Computed values

Nb-Mo-Cu-Al compound NbMo₃Cu₂Al₆ (P3m1, No. 156) by DFT (r2SCAN) -> density of states within about 0.4 eV of the Fermi energy 0.413 states/eV per atom, energy of mixing ΔE_mix (reference states: Nb₂CuAl₃ and Mo₂CuAl₃, both in space group P63/mmc) -7.330 meV per atom
Ge1 O4 Si1 (010) surface (Pc, No. 7), 14.2 Å film by DFT (r2SCAN) -> electron affinity χ 4.76 eV
C1 Co8 N3 (C2/m, No. 12) by PET-OMat-S (machine-learned potential) -> ΔE_f 0.03 eV per atom
palladium nickel germanide (PdNiGe) (P6̄2m, No. 189), (101̄0) surface, 21.5 Å film by DFT (r2SCAN) -> density of states within about 0.2 eV of the Fermi energy 0.317 states/eV per atom
TaVGe (P-62m) by DFT (r2SCAN) -> bulk modulus B_0 193 GPa
Pd-Ag compound PdAg₈ (I4/mmm, No. 139) by r2SCAN+SOC (remark: doubtful: it includes the strain energy of another functional's geometry) -> ΔE_f -0.04 eV per atom
Al1 As2 Ga4 P3 (112̄0) surface (R3m, No. 160), 3.9 Å film by DFT (r2SCAN) -> specific surface energy 0.66 J/m2
Fe2PtNi (R-3m), (10-10) surface, 4.5 Å film by hybrid DFT (HSE06) -> magnetic moment per atom 1.97 μB/atom
Ba-Ca-Au compound Ba₂CaAu (P4/mmm, No. 123), copper replacing gold, 1 in 8 by optB88-vdW -> density of states within about 0.4 eV of the Fermi energy 1.015 states/eV per atom
potassium scandium selenide (KScSe₂) (R3̄m, No. 166), (112̄0) surface, 9.9 Å film by DFT-LDA -> E_vac − E_VBM 4.57 eV
Au1 Se1 Te1 (P2/c, No. 13), neutral gold vacancy (4-fold site), 24-atom cell, from the pure elements by mBEEF (remark: doubtful: it includes the strain energy of another functional's geometry) -> formation enthalpy 1.07 eV
Mg2PdBi (P4/mmm), (110) surface, 9.3 Å film by MS-PBEl (remark: doubtful) -> density of states within about 0.2 eV of the Fermi energy 0.514 states/eV per atom
ZrMoO4 (I41/amd) by TM -> hole conductivity effective mass (directional harmonic mean) 2.050 mₑ, maximum site-projected spin moment 1.714 Bohr magnetons
Mo-Pt compound MoPt₂ (Immm, No. 71), (100) surface, 6.9 Å film by DFT (PBEsol) -> specific surface energy 2.86 J/m2
Au-Ag compound Au₇Ag₆ (R3̄m, No. 166), (101̄1) surface, 4.6 Å film by hybrid DFT (HSE06) (remark: doubtful: the k-mesh, or the interpolation on it, may be too coarse) -> density of states within about 0.2 eV of the Fermi energy 0.209 states/eV per atom
TiNbWN3 (P3m1), neutral Nb-on-W antisite, 24-atom cell by WC -> density of states within about 0.4 eV of the Fermi energy 0.320 states/eV per atom
Rh-Co-Ni-Al compound RhCoNi₄Al₆ (Pmm2, No. 25), gold replacing nickel (site 4 of 4), 1 in 8 by hybrid DFT (HSE06) (remark: doubtful) -> substitution energy 1.18 eV
C1 N2 Nb1 Ti2 (110) surface (I4mm, No. 107), 4.3 Å film by r2SCAN+SOC -> specific surface energy 1.57 J/m2
rubidium potassium silver phosphide (RbKAgP) (Amm2, No. 38) by hybrid DFT (HSE06) -> calculated widest gap in the density of states around E_F 1.743 eV, calculated energy gap between occupied and unoccupied states 1.743 eV
titanium ruthenium iron germanide (TiRuFeGe) (F4̄3m, No. 216) by DFT (r2SCAN) -> volume 12.9 Å³/atom
Sc-Pd-Au-In compound Sc₄Pd₂AuIn (R3̄m, No. 166), (112̄0) surface, 11.8 Å film by DFT (PBEsol) -> density of states within about 0.2 eV of the Fermi energy 0.771 states/eV per atom
Fe2Pd6Cu (Fmmm), (100) surface, 7.8 Å film by DFT (PBEsol) -> magnetic moment per atom 0.92 μB/atom
Ge1 O10 Sc4 Si1 (I4̄m2, No. 119) by MGGAC -> m_e* 0.74 mₑ
Ni2In3Sb (Fmm2) by DFT (r2SCAN) -> volume 18.5 Å³/atom